compound & case & functional & remark & isotropic C$\bar{1}$3 hyperfine coupling of the atom with the most spin at charge state +1 [MHz] \\
\hline
interstitially incorporated C close to where the SiO$_2$ film meets the 4H-SiC(1$\bar{1}$00) substrate & 4H-SiC, 2.4 Å in from interface 1, coordinated by 1 C and 2 Si when charged +2 and by 1 C and 3 Si when charged -2 & HSE06 & one site in one model; its depth differs with its charge; this method missed its lab check & 21.8 \\